r²SCAN+SOC gives Ti<sub>6</sub>CuTe<sub>2</sub> [P-62m] a near-Fermi-level density of states (DOS, window half-width ≈ 0.4 eV) of 0.758 states/eV per atom.
PBEsol predicts that Sr<sub>3</sub>CoC<sub>3</sub>PN<sub>2</sub> [Pm] has an average electron effective mass of 1.04 m_0.